{"formula": "reaction Co(CO)3(NO)* → Co(CO)2(NO)* + CO* on Si-terminated CoSi2(111) precovered with 2.7 N(CH3)2 per nm²", "case": "1.12 nm² cell", "xc": "RPBE//rev-vdW-DF2", "remark": "DFT didn't follow the whole path; the clean surface's value is doubtful; it binds differently on the clean surface", "energy of the transition state less that on the clean surface, both relative to the gas [eV]": 0.81}
{"formula": "ruthenium aluminide", "sg": "Pm-3m", "case": "rhodium incorporated on the ruthenium sublattice, rich limits set by the pure elements or spontaneous vacancies, ignoring other compounds", "xc": "r2SCAN", "remark": "not checked against measurements", "solution energy (Ru-rich, Rh from bulk Rh) [eV]": -1.08, "solution energy (Al-rich, Rh from bulk Rh) [eV]": -2.50}
{"formula": "reaction Ni(CH2CHCH2)(Cp)* → Ni(CH2CHCH)(Cp)* + H* on Ni-terminated δ-Ni2Si(100) (axes b < a < c) precovered with 2.9 N(CH3)2 per nm²", "case": "1.05 nm² cell", "xc": "harmonic transition-state theory on rev-vdW-DF2", "remark": "this method missed its lab check on clean surfaces' barriers; the layer rearranges into a higher form than its reference, and a lower one may exist; an adsorbate's ring lies on the surface, and has nearly left its metal; the surface itself rearranges; may be too fast, as any rise to the separated fragments isn't counted", "log10 of the forward rate constant in s⁻¹ (200 °C)": 6.8, "log10 of the forward rate constant in s⁻¹ (300 °C)": 7.9, "log10 of the forward rate constant in s⁻¹ (400 °C)": 8.7}
{"formula": "amorphous multicomponent oxide with In, Ga and Zn cations in a mole ratio of 2:1:1", "case": "Ga atom (bonded to 5 O; 2.57 Å from the defect) at interstitial H (charge +1; as a hydroxyl; nearest metals Ga at 2.4 Å, Ga at 2.6 Å, Ga at 2.8 Å, In at 3.1 Å and Zn at 3.1 Å)", "xc": "r2SCAN", "remark": "such values missed their lab check; a learned potential made the glass", "quadrupole coupling C_Q of ⁷¹Ga [MHz]": 8.9, "field-gradient asymmetry η": 0.16}
{"formula": "hydroxylated monoclinic-phase HfO2 (-111), OH site density 2.3 per nm² terminal plus 2.3 per nm² bridging", "case": "reaction O-H* + O-Hf(OtBu)3* → (O)2Hf(OtBu)2* + tBuOH (later ligand exchange; following O-H* + Hf(OtBu)4 → O-Hf(OtBu)3* + tBuOH; the grafted Hf is bonded to two O of the surface), 1.31 nm² cell", "xc": "ωB97M-V//r2SCAN+rVV10", "remark": "r2SCAN+rVV10 missed its lab check on barriers; a higher saddle may lie on the way; a lower path may exist; may be largely strain; other bonds change too; the saddle may be that of another motion", "overall barrier (largest rise from any state to a later one, desorption included) [eV]": 2.27}
{"formula": "the reaction RhF6* → RhF5* + F* on Rh(111) precovered with 11.9 Al per nm²", "case": "1.01 nm² cell", "xc": "optB88-vdW//rev-vdW-DF2", "remark": "the same calculation in rev-vdW-DF2 missed its lab check on clean surfaces' barriers; the search may have missed a lower arrangement of the layer; further bonds break past the saddle", "energy of the transition state relative to the gas-phase reactant [eV]": -8.98, "energy of the transition state less that on the clean surface, both relative to the gas [eV]": -4.97}
{"formula": "the aqueous cleavage of the Si-O bond of Si(OSiH3)(OH)2-OSiH3 (a cluster model of SiO2) by water", "case": "1 further explicit water, in pure water, associative path", "xc": "ωB97M-V/C-PCM//B3LYP-D4", "remark": "this method missed its lab check", "Gibbs energy barrier at 25 °C (largest rise from the reactants or any minimum reached first) [kJ/mol]": 113.0, "log10 of the Eyring rate per bond in s⁻¹ (25 °C, in pure water)": -7.0}
{"formula": "cubic boron arsenide", "sg": "F-43m", "case": "strontium incorporated on the boron sublattice", "xc": "HSE06", "remark": "unreliable, as a larger cell changes the relaxation energy greatly; not checked against measurements", "relaxation energy (hole capture at charge -1) [eV]": 0.19, "mean phonon energy (hole capture at charge -1) [meV]": 38}
{"formula": "clean InAs(110) slab", "case": "band of the antisymmetric C-H stretch of CH3 bonded to N (2 modes per cell) at the reacting site after the step SiMe3(NMe2) → SiMe3* + NMe2*, 1.6 nm² cell", "xc": "r2SCAN+rVV10", "remark": "the product may have lower forms", "harmonic wavenumber of the band's lowest mode [cm-1]": 3033, "harmonic wavenumber of the band's highest mode [cm-1]": 3046, "harmonic wavenumber (as seen by a field normal to the surface) [cm-1]": 3036, "harmonic wavenumber (as seen by a field parallel to the surface) [cm-1]": 3043}
{"formula": "diamond (carbon)", "case": "carbon self-interstitial complexed with a substitutional beryllium atom, charge -1, spin 1/2, about C1 symmetry, nucleus: C with 3 C at 1.25 to 1.45 Å and 1 Be at 1.82 Å, part of the defect, 1.25 Å from the atom with the most spin", "xc": "r2SCAN on HSE06 geometries", "remark": "this charge is never the stable one; in a test radical the isotropic part was over 25% off the all-electron value", "isotropic ¹³C hyperfine coupling a [MHz]": -33.4, "axial ¹³C hyperfine coupling b (A∥ = a + 2b) [MHz]": -6.78}
{"formula": "amorphous In-Ga oxide (In:Ga = 2:1)", "case": "O atom (bonded to 2 In and 1 Ga; 3.64 Å from the defect) at interstitial H (charge -1; as H on metal; nearest metals Ga at 1.7 Å, In at 2.2 Å, In at 2.8 Å, Ga at 2.9 Å and Ga at 3.1 Å)", "xc": "r2SCAN", "remark": "such values missed their lab check; a learned potential made the glass; the structure isn't a minimum in HSE06; usually not the lowest form at this charge", "quadrupole coupling C_Q of ¹⁷O [MHz]": 4.21, "field-gradient asymmetry η": 0.38}
{"formula": "CH3CCHC(CH3)O* → CH3CCHCCH3* + O* step on the (101) face of Al/Cu-terminated θ-CuAl2", "xc": "optB88-vdW//rev-vdW-DF2", "remark": "not checked against measurements; the surface itself rearranges", "reaction energy (each species adsorbed separately) [eV]": -1.11}
{"formula": "amorphous multicomponent oxide with In, Ga and Zn cations in a mole ratio of 1:2:1", "case": "In atom (bonded to 6 O at 2.07 to 2.38 Å), defect-free, quenched sample 6", "xc": "LAK on r2SCAN geometries", "remark": "such values missed their lab check, which had only other elements; a learned potential made the glass", "quadrupole coupling C_Q of ¹¹⁵In [MHz]": -215}
{"formula": "reaction PtF6(g) + SiH3N(CH3)2(g) → Pt(N(CH3)2)F5(g) + SiH3F(g) (ligand exchange)", "xc": "transition-state theory with Eckart tunneling on PW6B95-D3(BJ)//ωB97X-D3(BJ)", "remark": "not checked against measurements; in ωB97M-V at 300 °C it's limited by collisions, so only an upper bound; one step's saddle wasn't found in DFT; needs a change of spin, so may be far slower; overstated, as the saddle lies below the reactants; a path in another spin may be far faster; strong spin-orbit coupling is left out", "log10 of the rate constant in cm³ molecule⁻¹ s⁻¹ (100 °C, triplet path, high-pressure limit)": -9.5, "log10 of the rate constant in cm³ molecule⁻¹ s⁻¹ (200 °C, triplet path, high-pressure limit)": -9.5, "log10 of the rate constant in cm³ molecule⁻¹ s⁻¹ (300 °C, triplet path, high-pressure limit)": -9.5, "log10 of the rate constant in cm³ molecule⁻¹ s⁻¹ (400 °C, triplet path, high-pressure limit)": -9.4}
{"formula": "amorphous InGaZnO4 with 6.9 OH groups/nm²", "case": "C atom (bonded to 3 C) of intact adsorbed Pt(MeCp)Me3, coverage 0.86 per nm²", "xc": "HSE06 ΔSCF on r2SCAN+rVV10 geometries", "remark": "its lab check passed, but had no case like this; one small patch, and a learned potential made the glass; the surface is metastable, as it has a lower form; partly dissociated, with a bond stretched by over 18%; a bond of the surface opens", "core-level C 1s binding energy (from the vacuum level of the adsorbate-free surface, calibrated to one measured line) [eV]": 288.99}
{"formula": "aluminum nitride", "case": "sulfur incorporated on the nitrogen sublattice complexed with boron incorporated on the aluminum sublattice, charge 0, spin 1/2, about Cs symmetry, nucleus: Al with 4 N at 1.86 to 1.90 Å, 4.81 Å from the atom with the most spin, mean of 2 alike", "xc": "HSE06", "remark": "this charge is never the stable one; the isotropic part lacks core polarization", "principal ²⁷Al hyperfine value (smallest in size) [MHz]": 19.3, "principal ²⁷Al hyperfine value (middle in size) [MHz]": 19.4, "principal ²⁷Al hyperfine value (largest in size) [MHz]": 21.8}
{"formula": "A-type lanthanum oxide", "case": "cobalt incorporated on the lanthanum sublattice, charge +2, spin 3, about Cs symmetry, nucleus: O with 1 Co at 1.84 Å and 3 La at 2.40 Å, 1.84 Å from the atom with the most spin", "xc": "PBEsol on HSE06 geometries", "remark": "a lower, rearranged state exists; not a gapped ground state in this method", "isotropic ¹⁷O hyperfine coupling a [MHz]": -9.23, "axial ¹⁷O hyperfine coupling b (A∥ = a + 2b) [MHz]": -3.20, "quadrupole coupling eQVzz/h of ¹⁷O [MHz]": -2.91, "net spin on the atom (in its Voronoi cell) [electrons]": 0.348}
{"formula": "O diffusion along the (11-21)[1-100] symmetric tilt grain boundary in hcp Ti", "xc": "r2SCAN", "remark": "this method missed its lab check", "segregation energy from its most stable site in bulk Ti (negative if bound) [eV]": 0.05}
{"formula": "(101)-oriented alpha-cristobalite SiO2 with 4.9 Q3 Si-OH surface sites per nm²", "case": "band of the Si-O stretch of OH bonded to La and Si (one mode per cell) at the reacting site after the step La-O-H* + Hf(NMe2)4 → La-O-Hf(NMe2)3* + HNMe2 (earlier: LaCp3 binds at O-H and loses Cp as CpH, then H2O replaces the grafted group's Cp with OH, releasing CpH (twice)), 1.6 nm² cell", "xc": "r2SCAN+rVV10", "remark": "not checked against measurements; other bonds also changed, which the equation doesn't show; the product may have lower forms", "infrared intensity (per cell, field normal to the surface) [km/mol]": 17}
{"formula": "amorphous Ga-Zn-O with Ga:Zn = 2:1", "case": "O atom (bonded to 2 Ga and 1 Zn at 1.84 to 1.91 Å), defect-free, quenched sample 8", "xc": "LAK on r2SCAN geometries", "remark": "such values missed their lab check; a learned potential made the glass", "quadrupole coupling C_Q of ¹⁷O [MHz]": 4.64}
{"formula": "Ca-doped polar orthorhombic (Pca2_1) HfO2 with Ca on 3.12% of cation sites, compensating vacancies on 1.56% and uncompensated vacancies on 3.12% of the O sites", "case": "stress-free, one quasi-random Hf31CaO61 cell", "xc": "HSE06", "remark": "not checked against measurements", "Hill bulk modulus [GPa]": 208, "Hill shear modulus [GPa]": 106}
{"formula": "amorphous Ga-Zn-O with Ga:Zn = 1:5", "case": "O atom (bonded to 4 Zn; to 5 Zn without the defect; 3.74 Å from the defect) at interstitial H (charge -1; as a hydroxyl; nearest metals Zn at 2.3 Å, Zn at 2.4 Å, Zn at 2.6 Å, Ga at 2.6 Å and Zn at 2.6 Å)", "xc": "r2SCAN", "remark": "such values missed their lab check; a learned potential made the glass; metals trap two of the electrons, and in HSE06 such forms are almost never as stable as charge +1; includes a lasting rearrangement of the glass; the sign means little, as η is near 1", "quadrupole coupling C_Q of ¹⁷O [MHz]": 2.04, "field-gradient asymmetry η": 0.99}
{"formula": "Cl occupying the oxygen site in amorphous 2:3:1 In-Ga-Zn oxide", "xc": "HSE06", "remark": "a learned potential made the glass; not checked against measurements; the sites that gave a value needn't be typical", "standard deviation over sites of the Fermi level, counted upwards from the conduction band minimum, at which the ion takes two electrons and parts into a neutral O vacancy and a distant ion (charge +1) [eV]": 0.44}
{"formula": "gas-phase protolysis Hf(N(CH3)2)3Cp + CH3OH → Hf(N(CH3)2)2(CH3O)Cp + HN(CH3)2", "xc": "ωB97M-V//ωB97X-D3(BJ)", "remark": "this method missed its lab check on transition metals' reaction enthalpies", "reaction enthalpy at 298 K [kJ/mol]": -71.3, "Gibbs energy of reaction at 100 °C and 1 bar [kJ/mol]": -76.7, "Gibbs energy of reaction at 200 °C and 1 bar [kJ/mol]": -77.6, "Gibbs energy of reaction at 300 °C and 1 bar [kJ/mol]": -78.3, "Gibbs energy of reaction at 400 °C and 1 bar [kJ/mol]": -78.8}